- ordered CuIn0.5Ga0.5TeSe in C2, fluorine on the selenium site, at the allowed chemical potentials that minimize its formation energy: r²SCAN+rVV10 with HSE06 band edges formation energy E_f of the defect with charge +1 for a Fermi level at the top of the valence band 1.13 eV, formation energy E_f of the defect with charge 0 for a Fermi level at the top of the valence band 1.90 eV, formation energy E_f of the defect with charge -1 for a Fermi level at the top of the valence band 2.29 eV, formation energy E_f of the defect with charge -2 for a Fermi level at the top of the valence band 4.05 eV